[HSE06 on r2SCAN geometries] amorphous InGaZnO4 of low density (5.53 g/cm³), Zn atom (bonded to 5 O; to 4 O without the defect; 2.33 Å from the defect) at interstitial H (charge -1; as a hydroxyl; nearest metals Zn at 2.3 Å, In at 2.6 Å, Zn at 2.9 Å, In at 2.9 Å and Ga at 2.9 Å) (remark: such values missed their lab check; a learned potential made the glass; metals trap two of the electrons, and in HSE06 such forms are almost never as stable as charge +1): quadrupole coupling C_Q of ⁶⁷Zn = -15.6 MHz